First-principles data

With r2SCAN meta-GGA, we obtain for CaGa2Se4 (Fddd) a formation enthalpy of -1.2 eV atom⁻¹.